Calculated properties

We ran RPBE ΔSCF on r2SCAN+rVV10 geometries on an N atom (bonded to N, and to 2 Mo of the surface) of intact adsorbed N2O on half-monolayer (2×1) phase of O in triply coordinated sites on Mo(110) (coverage 0.89 per nm²) (remark: not checked against measurements; at best metastable, as a reacted form is lower) and found that its ΔBE(N 1s) relative to N-bonded N in N2O gas, after adding the adsorbate-free surface work function Φ is -6.09 eV. We ran PBEsol on rescaled r2SCAN geometries (VASP) on As solute atom at an Ga lattice site, coherent TB on (111), in cubic GaP in F-43m, no. 216 (a rotation twin, charge 0) (remark: not checked against measurements) and found that its E_seg at the site nearest the fault plane, negative for binding is -0.051 eV and its ΔE_seg (most favorable site near the fault, negative = segregation favored) is -0.137 eV. We ran rev-vdW-DF2//r2SCAN+rVV10 on butanal adsorbed on amorphous SiO2 with 4.1 OH per nm² (coverage 0.69 per nm², intact) (remark: the same calculation in r2SCAN+rVV10 missed its lab check; one small patch, and a learned potential made the glass; the surface is metastable, as it has a lower form; at best metastable, as a reacted form is lower in r2SCAN+rVV10) and found that its energy of adsorption, negative when adsorption is favorable is -1.14 eV. When Si lattice sites left vacant at random in cubic Mo3Si in Pm-3n, no. 223 (6.2 per 100 lattice sites, or 25% of the Si sites, atoms at rest, averaged over directions) is calculated with PBEsol + Kubo-Greenwood (remark: not checked against measurements; the extrapolation to zero broadening is over 20% unsure), the residual electrical resistivity is 45.0 μΩ cm and the ratio of residual resistivity ρ_0 to defect content is 7.2 μΩ cm per % of sites. When an O atom (bonded to 1 In, 2 Ga and 1 Zn; 3.93 Å from the defect) at an O vacancy (charge +2; the missing O was bonded to 1 In, 1 Ga and 2 Zn; nearest metals Zn at 1.9 Å, Ga at 2.1 Å, Zn at 2.5 Å, In at 3.0 Å and Ga at 3.1 Å) in amorphous InGaZnO4 is calculated with HSE06 on r2SCAN geometries (remark: such values missed their lab check; a learned potential made the glass), the ¹⁷O QCC (C_Q) is -3.00 MHz. When gaseous ZnMe(SMe) (name: (methanethiolato)(methyl)zinc) is calculated with ωB97M-V//ωB97X-D3(BJ), the change in cation energy upon geometry optimization from the neutral structure is -0.14 eV. When the reaction [C2H3O2]* + MoO2Cl2 → Cl* + [C2H3O2]MoO2Cl* at a full inhibitor layer of acetic acid (bound by AcOH → C2H3O2* + ½ H2; 7.6 per nm²) on bare Ru(0001) (1.57 nm² cell, gas at 10 Pa) is calculated with transition-state theory on rev-vdW-DF2//r2SCAN+rVV10 (remark: not checked against measurements; a lower path may exist; an unconfirmed saddle; the adsorbed precursor is ionized, so this holds only at about one per cell; with estimated vibrations), the base-10 logarithm of the unimolecular rate constant from the adsorbed state in s⁻¹ at 400 °C is -1.3. We ran DFT (PBEsol) on wurtzite-type GaN with gadolinium substituted on 8.33% of the cation sites ((0001) film at +2% biaxial strain, one quasi-random Ga44Gd4N48 cell, single domain) (remark: the same calculation in r2SCAN+rVV10 missed its lab check) and found that its piezoelectric modulus d33,f of a laterally clamped film along the surface normal is 4.66 pm/V. When Ni on Mo's site in free-standing monolayer 2H-MoSe2 is calculated with HSE06 hybrid DFT (remark: a hybrid suits the metal reservoir poorly; not checked against measurements), the formation energy in the neutral charge state with chemical potentials from fcc Ni and bcc Mo is 4.01 eV. When F⁻-mediated splitting of Si(NH2)3-NHBH2 (SiBN model cluster) at its Si–N bond under aqueous conditions (3 further explicit waters, etchant at 1 mol/L, associative path) is calculated with LC-ωPBE-D3(BJ)/SMD//B3LYP-D4 (remark: this method missed its lab check; the change with temperature is unreliable; ωB97M-V's Si-N barriers are far below those from measured etch rates), the log10 of the reaction rate per bond in 1/s from the Eyring equation at 80 °C with 1 M etchant is -6.6. We ran transition-state theory on rev-vdW-DF2//r2SCAN+rVV10 on the reaction O-H* + HfCl4 → O-HfCl3* + HCl at a full inhibitor layer of aniline (bound by aniline + OH* → C6H6N* + H2O; 2.7 per nm²) on amorphous TiO2 with 4.1 OH per 100 Å² of surface (1.46 nm² cell, gas at 10 Pa) (remark: not checked against measurements; from a constrained structure, not a true saddle; one patch of a glass that a learned potential made; with estimated vibrations) and found that its lg of the reactive collision probability at the surface at 250 °C is 0.0. When a free-standing (-111) film of 5 cation layers cut from monoclinic (P21/c) ZrO2 (with 2 × (O replaced by NH) on each face per 44 Å² cell) is calculated with r2SCAN+rVV10 (remark: not checked against measurements; sensitive to the arrangement of H; the k-mesh can miss a band edge), the electron affinity from the bulk CBM, averaged over both surfaces is 1.91 eV. We ran HSE06 on r2SCAN geometries on an H atom (neighbours Ga at 1.62 Å (which has 3 O), In at 2.02 Å (5 O); nearest O at 2.56 and 2.67 Å) at an O vacancy holding one H (charge +1; as H on metal; the missing O was bonded to 1 In and 2 Ga; nearest metals Ga at 1.8 Å, In at 2.0 Å, Ga at 2.7 Å, Zn at 3.2 Å and In at 3.3 Å) in amorphous In-Ga-Zn-O (In:Ga:Zn = 2:1:1) (remark: such values missed their lab check, which had only other elements; a learned potential made the glass) and found that its nuclear quadrupole coupling constant C_Q of ²H is 0.072 MHz and its asymmetry η_Q of the quadrupole coupling tensor is 0.24. When C on Si's site near the interface of SiO2 on the polar faces of 4H-SiC (1.4 Å into the 4H-SiC from interface 2, the C face, (000-1), of 4H-SiC against SiO2, at a site bonded to 4 C) is calculated with HISS (remark: one site in one model; one charge is only metastable; includes a wider rearrangement of the stack; the same calculation in HSE06 missed its lab check), the ε(0/-2) − E_VBM, 4H-SiC is 3.93 eV and the ε(-1/-2) − E_VBM, 4H-SiC is 3.91 eV. When gaseous BeF2 (name: beryllium difluoride) is calculated with ωB97M-V//ωB97X-D3(BJ), the change in cation energy upon geometry optimization from the neutral structure is -0.28 eV. We ran LAK on r2SCAN geometries on an O atom (bonded to 2 Ga and 1 Zn; to 1 Ga and 2 Zn without the defect; 1.95 Å from the defect) at an O vacancy holding two H (charge +2; as one H on metal and a hydroxyl; the missing O was bonded to 2 Ga and 1 Zn; nearest metals Ga at 1.7 Å, Ga at 2.1 Å, Zn at 2.2 Å, Zn at 3.3 Å and Zn at 3.5 Å) in amorphous Ga-Zn oxide (Ga:Zn = 1:1) (remark: such values missed their lab check; a learned potential made the glass) and found that its ¹⁷O QCC (C_Q) is 4.02 MHz.